DFT results

r2SCAN predicts that half-Heusler NiTiGe (110) (7.9 Å film) has a surface energy γ of 2.40 J/m^2.